Task: estimate the r2SCAN+U result for Ti3V2O9 (space group C2/c).
Answer: mean atomic spin moment of vanadium including its induced spin density 2 μB

Task: estimate the r²SCAN result for Na2AgF4 (space group P21/c).
Answer: mean atomic spin moment of silver including its induced spin density 1 μB

Task: estimate the r2SCAN+U result for CaCrF5 (space group C2/c).
Answer: mean atomic spin moment of chromium including its induced spin density 3 μB

Q: What does r²SCAN give for Ti2NbIn2 (space group C2/m) (remark: With all its spins parallel, the crystal lies 6.4 meV per spin above this order in r2SCAN, which is far less than in the model. So its spins don't follow the model, and none of these values can be relied on)?
A: The mean atomic spin moment of titanium including its induced spin density is 0.62 μB.

Q: What does r2SCAN+U give for Ag2NiSnF8 (space group P2/m)?
A: The mean atomic spin moment of nickel including its induced spin density is 2 μB.

Task: estimate the r²SCAN result for Ba2GdO4 (space group I4/mmm).
Answer: mean atomic spin moment of gadolinium including its induced spin density 5.99 μB

Task: estimate the r²SCAN result for GdRhO3 (space group Pnma).
Answer: mean atomic spin moment of gadolinium including its induced spin density 7 μB

Q: What does r²SCAN give for La2MnAlO6 (space group P4/mmm)?
A: The mean atomic spin moment of manganese including its induced spin density is 3.98 μB.

Task: estimate the r²SCAN result for CaTi2S4 (space group C2/m).
Answer: mean atomic spin moment of titanium including its induced spin density 1 μB

Task: estimate the r²SCAN result for FeGeOTe (space group Pbcm) (remark: With all its spins parallel, the crystal lies 29 meV per spin above this order in r2SCAN+rVV10, which is far less than in the model. So its spins don't follow the model, and none of these values can be relied on).
Answer: mean atomic spin moment of iron including its induced spin density 3.91 μB

Task: estimate the r²SCAN result for Ca2AgCoF8 (space group Cmmm).
Answer: mean atomic spin moment of cobalt including its induced spin density 3.99 μB

Task: estimate the r2SCAN+U result for NiPd2O2(SeO4) (space group C2/c).
Answer: mean atomic spin moment of nickel including its induced spin density 2 μB